We ran r²SCAN on diffusion of Hf along the Σ11 (113)[1-10] symmetric tilt GB in fcc Cu (remark: this method missed its lab check) and found that its segregation energy from its most stable site in bulk Cu (negative if bound) is -0.39 eV.